[r²SCAN] monoclinic Ga4In3Mg (space group C2/m): In 5s partial density of states at the Fermi level per eV per In atom = 0.093, In 5p partial density of states at the Fermi level per eV per In atom = 0.33, Ga 4s partial density of states at the Fermi level per eV per Ga atom = 0.10, Ga 4p partial density of states at the Fermi level per eV per Ga atom = 0.34
[r²SCAN] tetragonal Al3RhTi12 (space group P4/mmm): Ti 3d partial density of states at the Fermi level per eV per Ti atom = 1.19, Rh 4d partial density of states at the Fermi level per eV per Rh atom = 0.50, Al 3p partial density of states at the Fermi level per eV per Al atom = 0.14
[r²SCAN+rVV10] monoclinic K3PaTe6Ti2 (space group C2/m): Pa 6d partial density of states at the Fermi level per eV per Pa atom = 0.075, Pa 5f partial density of states at the Fermi level per eV per Pa atom = 0.73, Ti 3d partial density of states at the Fermi level per eV per Ti atom = 0.77, Te 5s partial density of states at the Fermi level per eV per Te atom = 0.001, Te 5p partial density of states at the Fermi level per eV per Te atom = 0.043
[r²SCAN] tetragonal B2Co5MnTi2 (space group P4/mbm): Ti 3d partial density of states at the Fermi level per eV per Ti atom = 0.52, Mn 3d partial density of states at the Fermi level per eV per Mn atom = 0.13, Co 3d partial density of states at the Fermi level per eV per Co atom = 0.28, B 2p partial density of states at the Fermi level per eV per B atom = 0.085
[r²SCAN] PtAu5 (space group Cmmm): Pt 5d partial density of states at the Fermi level per eV per Pt atom = 0.45, Au 5d partial density of states at the Fermi level per eV per Au atom = 0.093
[r²SCAN] tetragonal B2Ru5Sc2Zr (space group P4/mbm): Sc 3d partial density of states at the Fermi level per eV per Sc atom = 0.34, Zr 4d partial density of states at the Fermi level per eV per Zr atom = 0.34, Ru 4d partial density of states at the Fermi level per eV per Ru atom = 0.83, B 2p partial density of states at the Fermi level per eV per B atom = 0.19
[r²SCAN] monoclinic BrCl4NSc4 (space group C2/m): Sc 3d partial density of states at the Fermi level per eV per Sc atom = 0.15, N 2p partial density of states at the Fermi level per eV per N atom = 0.005, Br 4p partial density of states at the Fermi level per eV per Br atom = 0.007, Cl 3p partial density of states at the Fermi level per eV per Cl atom = 0.005
[r²SCAN] orthorhombic IrNb14Ru (space group Cmmm): Nb 4d partial density of states at the Fermi level per eV per Nb atom = 0.77, Ru 4d partial density of states at the Fermi level per eV per Ru atom = 0.42, Ir 5d partial density of states at the Fermi level per eV per Ir atom = 0.32
[r²SCAN] monoclinic Ni4Pt5 (space group C2/m): Ni 3d partial density of states at the Fermi level per eV per Ni atom = 1.40, Pt 5d partial density of states at the Fermi level per eV per Pt atom = 0.67
[r²SCAN] hexagonal IrLa3Mg3Pt2 (space group P-62m): La 5d partial density of states at the Fermi level per eV per La atom = 1.05, La 4f partial density of states at the Fermi level per eV per La atom = 0.12, Ir 5d partial density of states at the Fermi level per eV per Ir atom = 0.35, Pt 5d partial density of states at the Fermi level per eV per Pt atom = 0.13
[r²SCAN] rhombohedral Al4CoIr2La (space group R-3m): La 5d partial density of states at the Fermi level per eV per La atom = 0.75, La 4f partial density of states at the Fermi level per eV per La atom = 0.084, Co 3d partial density of states at the Fermi level per eV per Co atom = 0.40, Ir 5d partial density of states at the Fermi level per eV per Ir atom = 0.31, Al 3p partial density of states at the Fermi level per eV per Al atom = 0.20
[r²SCAN+rVV10] monoclinic Cs3Te6Th2Y (space group C2/m): Y 4d partial density of states at the Fermi level per eV per Y atom = 1.06, Th 6d partial density of states at the Fermi level per eV per Th atom = 1.55, Th 5f partial density of states at the Fermi level per eV per Th atom = 0.41, Te 5s partial density of states at the Fermi level per eV per Te atom = 0.004, Te 5p partial density of states at the Fermi level per eV per Te atom = 0.089
[r²SCAN] GaTi4Se8 (space group F-43m): Ga 4s partial density of states at the Fermi level per eV per Ga atom = 0.019, Ga 4p partial density of states at the Fermi level per eV per Ga atom = 0.021, Ti 3d partial density of states at the Fermi level per eV per Ti atom = 0.56, Se 4p partial density of states at the Fermi level per eV per Se atom = 0.035
[r²SCAN] monoclinic Au4In2La3 (space group C2/m): La 5d partial density of states at the Fermi level per eV per La atom = 0.78, La 4f partial density of states at the Fermi level per eV per La atom = 0.14, Au 5d partial density of states at the Fermi level per eV per Au atom = 0.073, In 5s partial density of states at the Fermi level per eV per In atom = 0.051, In 5p partial density of states at the Fermi level per eV per In atom = 0.89
[r²SCAN] tetragonal Ge2Y3 (space group P4/mbm): Y 4d partial density of states at the Fermi level per eV per Y atom = 0.69, Ge 4s partial density of states at the Fermi level per eV per Ge atom = 0.019, Ge 4p partial density of states at the Fermi level per eV per Ge atom = 0.22
[r²SCAN+rVV10] tetragonal SbY3 (space group P4_2/n): Y 4d partial density of states at the Fermi level per eV per Y atom = 0.86, Sb 5s partial density of states at the Fermi level per eV per Sb atom = 0.011, Sb 5p partial density of states at the Fermi level per eV per Sb atom = 0.089
[r²SCAN] orthorhombic Ge2SrZn (space group Cmcm): Sr 4d partial density of states at the Fermi level per eV per Sr atom = 0.21, Zn 3d partial density of states at the Fermi level per eV per Zn atom = 0.011, Ge 4s partial density of states at the Fermi level per eV per Ge atom = 0.053, Ge 4p partial density of states at the Fermi level per eV per Ge atom = 0.31
[r²SCAN] tetragonal CaPt2ScTi (space group I-4m2): Ca 3d partial density of states at the Fermi level per eV per Ca atom = 0.44, Sc 3d partial density of states at the Fermi level per eV per Sc atom = 0.77, Ti 3d partial density of states at the Fermi level per eV per Ti atom = 1.88, Pt 5d partial density of states at the Fermi level per eV per Pt atom = 0.13
[r²SCAN] orthorhombic AgBa2MgZn2 (space group Ibam): Ba 5d partial density of states at the Fermi level per eV per Ba atom = 1.25, Ag 4d partial density of states at the Fermi level per eV per Ag atom = 0.039, Zn 3d partial density of states at the Fermi level per eV per Zn atom = 0.005
[r²SCAN] tetragonal CuMn3Ni12 (space group P4/mmm): Mn 3d partial density of states at the Fermi level per eV per Mn atom = 0.23, Ni 3d partial density of states at the Fermi level per eV per Ni atom = 0.61, Cu 3d partial density of states at the Fermi level per eV per Cu atom = 0.34
[r²SCAN+rVV10] orthorhombic Bi3GaMg6 (space group Pbam): Ga 4s partial density of states at the Fermi level per eV per Ga atom = 0.021, Ga 4p partial density of states at the Fermi level per eV per Ga atom = 0.40, Bi 6s partial density of states at the Fermi level per eV per Bi atom = 0.013, Bi 6p partial density of states at the Fermi level per eV per Bi atom = 0.14
[r²SCAN] orthorhombic Ce2CsNiS5 (space group Immm): Ce 5d partial density of states at the Fermi level per eV per Ce atom = 0.031, Ce 4f partial density of states at the Fermi level per eV per Ce atom = 3.42, Ni 3d partial density of states at the Fermi level per eV per Ni atom = 0.13, S 3p partial density of states at the Fermi level per eV per S atom = 0.099
[r²SCAN] tetragonal ErNi10Si2 (space group P4/nmm): Er 5d partial density of states at the Fermi level per eV per Er atom = 0.21, Ni 3d partial density of states at the Fermi level per eV per Ni atom = 0.83, Si 3p partial density of states at the Fermi level per eV per Si atom = 0.23
[r²SCAN] tetragonal AuNb2Ti (space group P4/mmm): Ti 3d partial density of states at the Fermi level per eV per Ti atom = 1.22, Nb 4d partial density of states at the Fermi level per eV per Nb atom = 1.05, Au 5d partial density of states at the Fermi level per eV per Au atom = 0.22